DFT results

1. SrMgAu2Ga2(10-10) surface (space group P-3m1), 11.6 Å slab: LDA work function φ 4.32 eV
2. AcBr2I(010) surface (space group Cmcm), 12.2 Å slab: HISS calculated lowest direct bandgap 4.357 eV
3. Mg2Cd5STe6 (space group Cm), Vac_Cd^0 defect (site 5 of 5), cell size N_atoms = 28: r2SCAN mean outward NN displacement Δr around the defect -0.109 Å, largest host-atom relaxation distance 0.306 Å
4. MnFeCoNi (space group I-4m2): PBEsol+DMFT largest persistent d-electron local moment in the paramagnet 1.956 Bohr magnetons, maximum equal-time d-shell moment 2.702 Bohr magnetons
5. Ir2CuO6(100) surface (space group P42/mnm), 8.9 Å slab: HISS density of states within about 0.2 eV of the Fermi energy 0.346 states/eV per atom
6. WMo3Se6Te2 (space group Imm2), neutral O interstitial, 24-atom cell: GW (G0W0 from r2SCAN) calculated widest gap in the density of states around E_F 1.171 eV, calculated HOMO-LUMO gap 1.171 eV
7. CdZnS2 (space group I-42d): PBEsol E_f -0.72 eV atom⁻¹
8. InGa5P3Sb3 (space group P1), Sb_Ga^0 defect (site 2 of 5), 24-atom supercell, referenced to the pure elements: LDA (remark: doubtful: it includes the strain energy of another functional's geometry) ΔE_f 1.61 eV
9. stannite Cu2HgGeTe4 (space group I-42m): PBEsol lowest ω_opt(Γ) (< 0 if imaginary) 35.88 1/cm
10. Fe9Al2Ga (space group P-3m1): mBEEF magnetization M 1.80 μB/atom
11. SnSbTe3 (space group P-1): HSE06 density of states within about 0.4 eV of the Fermi energy 0.370 states/eV per atom
12. AlGaSe2 (space group Cm): rVV10 (remark: doubtful: it relaxed to a cell whose proportions differ from the given one's by over 8%) E_f -0.66 eV atom⁻¹
13. Nb2Ni2GeSi(010) surface (space group Pmc21), 14.2 Å slab: PBEsol work function φ 4.18 eV
14. YZnGa5 (space group P4/mmm), Sn_Ga defect (11-fold site), substitution level 1/20: WC density of states within about 0.4 eV of the Fermi energy 0.365 states/eV per atom
15. H6AlO4I (space group C2/c), Ga_Al defect, substitution level 1/4: PBEsol ΔE_sub 3.13 eV
16. CaYSn2 (space group P4/mmm), Ge_Sn defect, substitution level 1/16: r2SCAN density of states within about 0.4 eV of the Fermi energy 0.551 states/eV per atom